Computed values

| Formula | Space group | Functional | Remark | Maximum zone-center phonon frequency (no LO-TO splitting) [cm^-1] |
|---|---|---|---|---|
| CrAu3 | Pm-3m | PET-OMat-S (machine-learned potential) | without LO-TO splitting | 172 |
| Pb2MnWO6 | C2/m | CHGNet 0.3.0 (machine-learned potential) | without LO-TO splitting | 696 |
| SrNi2In2 | C2/m | DFT (PBEsol) | without LO-TO splitting | 232 |
| CI3F3Ge | C2/m | rVV10 | without LO-TO splitting | 1041 |